First-principles data

The reaction In(OCH3)2* + CH3OH(g) → In(OCH3)3* + H* (on O) at a top In atom (originally bonded to 5 O) on bare bixbyite In2O3(111) (1.78 nm² cell) was studied in rev-vdW-DF2//r²SCAN+rVV10 (remark: not checked against measurements; a state may be metastable), where its ΔE_rxn for the ligand-uptake step equals -0.67 eV.

The reaction Hf(HCOO)2* + HCOOH(g) → Hf(HCOO)3* + H* (on O) at a top Hf atom (originally bonded to 6 O) on bare m-HfO2(-111) surface (1.31 nm² supercell) was studied in r²SCAN+rVV10 (remark: not checked against measurements; a state may be metastable), where its ΔE_rxn for the ligand-uptake step equals -1.88 eV.